[DFT (r2SCAN)] AsBaCdF in No. 129: electronic permittivity = 7.06, ionic permittivity = 10.3, refractive index = 2.66, birefringence = 0.640, reflectance below the gap = 0.205, electronic polarisability = 15.0 Å³ per formula unit
[r2SCAN + spin-orbit coupling] Ba2BiO6V in No. 36, electron carriers: Seebeck coefficient at 900 K (doping 1e+18 per cm³) = -678 μV/K, Seebeck coefficient at 900 K (doping 1e+19 per cm³) = -479 μV/K, Seebeck coefficient at 900 K (doping 1e+20 per cm³) = -280 μV/K, Seebeck coefficient at 900 K (doping 1e+21 per cm³) = -74 μV/K
[DFT (r2SCAN)] Ca2O7Ta2 in No. 12: calculated band gap = 5.14 eV
[DFT (r2SCAN)] InLa3S6 in No. 36: refractive indices for light polarised (along a) = 2.399, refractive indices for light polarised (along b) = 2.381, refractive indices for light polarised (along c) = 2.460